Q: What does DFT-r2SCAN give for polar orthorhombic Hf0.5Zr0.5O2 (space group 29) with cation-site Er at 6.25% and compensating O vacancies on 1.56% of the O sublattice ((001)-oriented film, ε = +2% (biaxial), one Hf15Zr15Er2O63 special quasirandom structure, monodomain, x1 along the long cell axis, x3 along P referenced to fluorite) (remark: not checked against measurements)?
A: The elastic stiffness C44 is 79 GPa, the elastic stiffness C55 is 54 GPa and the elastic stiffness C66 is 90 GPa.

Q: What does DFT-PBEsol give for polar orthorhombic HfO2 (space group 29) with cation-site Fe at 18.8% and compensating O vacancies on 4.69% of the O sublattice (no applied stress, random alloy modelled by one Hf26Fe6O61 SQS, single-domain, axis convention: 1 the longest axis, 3 parallel to P on the fluorite-referenced branch) (remark: not checked against measurements; the gap is narrow, which makes responses unsure)?
A: The elastic stiffness C44 is 60 GPa, the elastic stiffness C55 is 49 GPa and the elastic stiffness C66 is 88 GPa.

Q: What does DFT-r2SCAN give for polar orthorhombic (Pca21) Hf0.5Zr0.5O2 ((011) film at -2% biaxial strain, one quasi-random Hf16Zr16O64 cell, single domain, axis 1 the long one and 3 along the polarization as counted from fluorite) (remark: not checked against measurements)?
A: The elastic stiffness C44 is 91 GPa, the elastic stiffness C55 is 99 GPa and the elastic stiffness C66 is 141 GPa.

Task: estimate the r²SCAN+rVV10 result for polar orthorhombic HfO2 (space group 29) with cation-site In at 6.25% and compensating O vacancies on 1.56% of the O sublattice ((111)-oriented film, ε = 0% (biaxial), one Hf30In2O63 special quasirandom structure, monodomain, x1 along the long cell axis, x3 along P referenced to fluorite) (remark: not checked against measurements).
Answer: elastic stiffness C44 92 GPa, elastic stiffness C55 89 GPa and elastic stiffness C66 125 GPa

Task: estimate the r²SCAN+rVV10 result for polar orthorhombic Hf0.5Zr0.5O2 (space group 29) with cation-site Mg at 3.12% and compensating O vacancies on 1.56% of the O sublattice ((111)-oriented film, ε = -3% (biaxial), one Zr16Hf15MgO63 special quasirandom structure, monodomain, x1 along the long cell axis, x3 along P referenced to fluorite) (remark: not checked against measurements).
Answer: elastic stiffness C44 89 GPa, elastic stiffness C55 94 GPa and elastic stiffness C66 129 GPa

Task: estimate the DFT-r2SCAN result for o-HfO2 (Pca2₁, polar) (biaxially strained (-3%) (101) film, monodomain state, direction 1 the long axis and direction 3 the polar axis, with P measured from fluorite) (remark: not checked against measurements).
Answer: elastic stiffness C44 105 GPa, elastic stiffness C55 102 GPa and elastic stiffness C66 154 GPa

Q: What does DFT (LDA) give for polar orthorhombic (Pca21) Hf0.5Zr0.5O2 with Eu on 6.25% of the cation sites and compensating vacancies on 1.56% of the O sites (stress-free, one quasi-random Hf15Zr15Eu2O63 cell, single domain, axis 1 the long one and 3 along the polarization as counted from fluorite) (remark: not checked against measurements)?
A: The elastic stiffness C44 is 85 GPa, the elastic stiffness C55 is 84 GPa and the elastic stiffness C66 is 120 GPa.

Q: What does DFT-PBEsol give for polar orthorhombic (Pca21) HfO2 with Nb on 12.5% of the cation sites and N on 6.25% of the anion sites (stress-free, one quasi-random Hf28Nb4O60N4 cell, single domain, axis 1 the long one and 3 along the polarization as counted from fluorite) (remark: not checked against measurements)?
A: The elastic stiffness C44 is 88 GPa, the elastic stiffness C55 is 90 GPa and the elastic stiffness C66 is 131 GPa.

Q: What does r²SCAN+rVV10 give for o-Hf0.5Zr0.5O2 (Pca2₁, polar) with 1.56% of O sites vacant and uncompensated (no applied stress, random alloy modelled by one Hf16Zr16O63 SQS, single-domain, axis convention: 1 the longest axis, 3 parallel to P on the fluorite-referenced branch) (remark: not checked against measurements)?
A: The elastic stiffness C44 is 93 GPa, the elastic stiffness C55 is 95 GPa and the elastic stiffness C66 is 134 GPa.

Task: estimate the DFT-PBEsol result for polar orthorhombic Hf0.5Zr0.5O2 (space group 29) with cation-site Ca at 6.25% and compensating O vacancies on 3.12% of the O sublattice (no applied stress, random alloy modelled by one Hf15Zr15Ca2O62 SQS, single-domain, axis convention: 1 the longest axis, 3 parallel to P on the fluorite-referenced branch) (remark: not checked against measurements).
Answer: elastic stiffness C44 78 GPa, elastic stiffness C55 72 GPa and elastic stiffness C66 102 GPa

Task: estimate the r²SCAN+rVV10 result for polar orthorhombic (Pca21) HfO2 with Ca on 3.12% of the cation sites and compensating vacancies on 1.56% of the O sites ((001) film at +3% biaxial strain, one quasi-random Hf31CaO63 cell, single domain, axis 1 the long one and 3 along the polarization as counted from fluorite) (remark: not checked against measurements).
Answer: elastic stiffness C44 82 GPa, elastic stiffness C55 45 GPa and elastic stiffness C66 91 GPa

Q: What does r²SCAN+rVV10 give for polar orthorhombic (Pca21) Hf0.5Zr0.5O2 with Al on 6.25% of the cation sites, Ce on 3.12% of the cation sites and compensating vacancies on 1.56% of the O sites (stress-free, one quasi-random Zr15Hf14Al2CeO63 cell, single domain, axis 1 the long one and 3 along the polarization as counted from fluorite) (remark: not checked against measurements)?
A: The elastic stiffness C44 is 83 GPa, the elastic stiffness C55 is 72 GPa and the elastic stiffness C66 is 112 GPa.

Task: estimate the DFT-PBEsol result for polar orthorhombic (Pca21) HfO2 with Be on 3.12% of the cation sites and compensating vacancies on 1.56% of the O sites (stress-free, one quasi-random Hf31BeO63 cell, single domain, axis 1 the long one and 3 along the polarization as counted from fluorite) (remark: not checked against measurements).
Answer: elastic stiffness C44 86 GPa, elastic stiffness C55 82 GPa and elastic stiffness C66 121 GPa

Task: estimate the DFT (LDA) result for polar orthorhombic HfO2 (space group 29) with cation-site Ca at 6.25% and compensating O vacancies on 3.12% of the O sublattice ((001)-oriented film, ε = -2% (biaxial), one Hf30Ca2O62 special quasirandom structure, monodomain, x1 along the long cell axis, x3 along P referenced to fluorite) (remark: not checked against measurements).
Answer: elastic stiffness C44 90 GPa, elastic stiffness C55 91 GPa and elastic stiffness C66 128 GPa

Q: What does DFT-PBEsol give for polar orthorhombic HfO2 (space group 29) with cation-site Y at 6.25% and compensating O vacancies on 1.56% of the O sublattice ((111)-oriented film, ε = -2% (biaxial), one Hf30Y2O63 special quasirandom structure, monodomain, x1 along the long cell axis, x3 along P referenced to fluorite) (remark: not checked against measurements)?
A: The elastic stiffness C44 is 87 GPa, the elastic stiffness C55 is 87 GPa and the elastic stiffness C66 is 125 GPa.

Q: What does DFT-r2SCAN give for Sn-doped polar orthorhombic (Pca2_1) HfO2 with Sn on 6.25% of the cation sites and uncompensated vacancies on 1.56% of the O sites (no applied stress, random alloy modelled by one Hf30Sn2O63 SQS, single-domain, axis convention: 1 the longest axis, 3 parallel to P on the fluorite-referenced branch) (remark: not checked against measurements)?
A: The elastic stiffness C44 is 91 GPa, the elastic stiffness C55 is 82 GPa and the elastic stiffness C66 is 123 GPa.

Q: What does DFT-PBEsol give for Ge-doped polar orthorhombic (Pca2_1) Hf0.5Zr0.5O2 with Ge on 3.12% of the cation sites and uncompensated vacancies on 3.12% of the O sites (no applied stress, random alloy modelled by one Zr16Hf15GeO62 SQS, single-domain, axis convention: 1 the longest axis, 3 parallel to P on the fluorite-referenced branch) (remark: not checked against measurements)?
A: The elastic stiffness C44 is 81 GPa, the elastic stiffness C55 is 81 GPa and the elastic stiffness C66 is 112 GPa.

Q: What does DFT (LDA) give for polar orthorhombic ZrO2 (space group 29) with cation-site Zn at 3.12% and compensating O vacancies on 1.56% of the O sublattice ((001)-oriented film, ε = -2% (biaxial), one Zr31ZnO63 special quasirandom structure, monodomain, x1 along the long cell axis, x3 along P referenced to fluorite) (remark: not checked against measurements)?
A: The elastic stiffness C44 is 80 GPa, the elastic stiffness C55 is 89 GPa and the elastic stiffness C66 is 132 GPa.

Task: estimate the r²SCAN+rVV10 result for Nb,N-codoped polar orthorhombic Hf0.5Zr0.5O2 (Pca2₁) with Nb on 12.5% of cation sites and N on 6.25% of anion sites (no applied stress, random alloy modelled by one Hf14Zr14Nb4O60N4 SQS, single-domain, axis convention: 1 the longest axis, 3 parallel to P on the fluorite-referenced branch) (remark: not checked against measurements).
Answer: elastic stiffness C44 91 GPa, elastic stiffness C55 92 GPa and elastic stiffness C66 130 GPa

Task: estimate the DFT-r2SCAN result for polar Pca2₁ Hf0.5Zr0.5O2 with cation-site fractions of 3.12% Ga and 3.12% Ta (no applied stress, random alloy modelled by one Hf15Zr15GaTaO64 SQS, single-domain, axis convention: 1 the longest axis, 3 parallel to P on the fluorite-referenced branch) (remark: not checked against measurements).
Answer: elastic stiffness C44 86 GPa, elastic stiffness C55 82 GPa and elastic stiffness C66 121 GPa

Q: What does DFT-PBEsol give for polar orthorhombic ZrO2 (space group 29) with cation-site Fe at 12.5% and compensating O vacancies on 3.12% of the O sublattice (no applied stress, random alloy modelled by one Zr28Fe4O62 SQS, single-domain, axis convention: 1 the longest axis, 3 parallel to P on the fluorite-referenced branch) (remark: not checked against measurements)?
A: The elastic stiffness C44 is 63 GPa, the elastic stiffness C55 is 50 GPa and the elastic stiffness C66 is 77 GPa.

Q: What does DFT-PBEsol give for polar orthorhombic (Pca21) Hf0.5Zr0.5O2 with Sc on 6.25% of the cation sites and compensating vacancies on 1.56% of the O sites ((111) film at +3% biaxial strain, one quasi-random Hf15Zr15Sc2O63 cell, single domain, axis 1 the long one and 3 along the polarization as counted from fluorite) (remark: not checked against measurements)?
A: The elastic stiffness C44 is 65 GPa, the elastic stiffness C55 is 29 GPa and the elastic stiffness C66 is 75 GPa.

Task: estimate the DFT-PBEsol result for polar orthorhombic (Pca21) ZrO2 with Ca on 3.12% of the cation sites and compensating vacancies on 1.56% of the O sites ((111) film at -2% biaxial strain, one quasi-random Zr31CaO63 cell, single domain, axis 1 the long one and 3 along the polarization as counted from fluorite) (remark: not checked against measurements).
Answer: elastic stiffness C44 79 GPa, elastic stiffness C55 81 GPa and elastic stiffness C66 114 GPa

Q: What does r²SCAN+rVV10 give for polar orthorhombic HfO2 (space group 29) with cation-site Ba at 3.12% and compensating O vacancies on 1.56% of the O sublattice ((111)-oriented film, ε = 0% (biaxial), one Hf31BaO63 special quasirandom structure, monodomain, x1 along the long cell axis, x3 along P referenced to fluorite) (remark: not checked against measurements)?
A: The elastic stiffness C44 is 95 GPa, the elastic stiffness C55 is 92 GPa and the elastic stiffness C66 is 127 GPa.

Task: estimate the DFT (LDA) result for polar orthorhombic HfO2 (space group 29) with cation-site Mg at 3.12% and compensating O vacancies on 1.56% of the O sublattice (no applied stress, random alloy modelled by one Hf31MgO63 SQS, single-domain, axis convention: 1 the longest axis, 3 parallel to P on the fluorite-referenced branch) (remark: not checked against measurements).
Answer: elastic stiffness C44 89 GPa, elastic stiffness C55 92 GPa and elastic stiffness C66 132 GPa

Task: estimate the DFT-r2SCAN result for polar orthorhombic Hf0.5Zr0.5O2 (space group 29) with a cation-site Ti fraction of 6.25% (no applied stress, random alloy modelled by one Hf15Zr15Ti2O64 SQS, single-domain, axis convention: 1 the longest axis, 3 parallel to P on the fluorite-referenced branch) (remark: not checked against measurements).
Answer: elastic stiffness C44 87 GPa, elastic stiffness C55 74 GPa and elastic stiffness C66 121 GPa

Q: What does DFT-r2SCAN give for polar orthorhombic HfO2 (space group 29) with a cation-site Ce fraction of 6.25% ((001)-oriented film, ε = -1% (biaxial), one Hf30Ce2O64 special quasirandom structure, monodomain, x1 along the long cell axis, x3 along P referenced to fluorite) (remark: not checked against measurements)?
A: The elastic stiffness C44 is 96 GPa, the elastic stiffness C55 is 94 GPa and the elastic stiffness C66 is 138 GPa.

Task: estimate the r²SCAN+rVV10 result for polar orthorhombic (Pca21) HfO2 with La on 6.25% of the cation sites and compensating vacancies on 1.56% of the O sites ((001) film at +2% biaxial strain, one quasi-random Hf30La2O63 cell, single domain, axis 1 the long one and 3 along the polarization as counted from fluorite) (remark: not checked against measurements).
Answer: elastic stiffness C44 86 GPa, elastic stiffness C55 62 GPa and elastic stiffness C66 97 GPa

Task: estimate the r²SCAN+rVV10 result for Al,F-codoped polar orthorhombic Hf0.5Zr0.5O2 (Pca2₁) with Al on 3.12% of cation sites and F on 1.56% of anion sites (no applied stress, random alloy modelled by one Zr16Hf15AlO63F SQS, single-domain, axis convention: 1 the longest axis, 3 parallel to P on the fluorite-referenced branch) (remark: not checked against measurements).
Answer: elastic stiffness C44 90 GPa, elastic stiffness C55 88 GPa and elastic stiffness C66 125 GPa

Task: estimate the DFT-PBEsol result for polar Pca2₁ ZrO2 with cation-site fractions of 12.5% Lu and 12.5% Ta (no applied stress, random alloy modelled by one Zr24Lu4Ta4O64 SQS, single-domain, axis convention: 1 the longest axis, 3 parallel to P on the fluorite-referenced branch) (remark: not checked against measurements).
Answer: elastic stiffness C44 80 GPa, elastic stiffness C55 81 GPa and elastic stiffness C66 118 GPa

Q: What does DFT-PBEsol give for polar orthorhombic (Pca21) ZrO2 with Y on 6.25% of the cation sites and Nb on 6.25% of the cation sites ((001) film at 0% biaxial strain, one quasi-random Zr28Y2Nb2O64 cell, single domain, axis 1 the long one and 3 along the polarization as counted from fluorite) (remark: not checked against measurements)?
A: The elastic stiffness C44 is 79 GPa, the elastic stiffness C55 is 80 GPa and the elastic stiffness C66 is 116 GPa.

Task: estimate the DFT-r2SCAN result for polar orthorhombic ZrO2 (space group 29) with cation-site Ga at 12.5% and compensating O vacancies on 3.12% of the O sublattice ((111)-oriented film, ε = +2% (biaxial), one Zr28Ga4O62 special quasirandom structure, monodomain, x1 along the long cell axis, x3 along P referenced to fluorite) (remark: not checked against measurements; the polar phase is strongly distorted).
Answer: elastic stiffness C44 58 GPa, elastic stiffness C55 30 GPa and elastic stiffness C66 49 GPa